Calculated properties

According to LAK on r2SCAN geometries, an O atom (bonded to 1 In and 2 Ga; 2.62 Å from the defect) at interstitial H (charge +1; as a hydroxyl; nearest metals In at 2.4 Å, In at 2.6 Å, Ga at 2.9 Å, In at 3.0 Å and Ga at 3.1 Å) in InGaZnO4 (amorphous) (remark: such values missed their lab check; a learned potential made the glass; the sign means little, as η is near 1) has an oxygen-17 quadrupolar coupling C_Q of -4.14 MHz.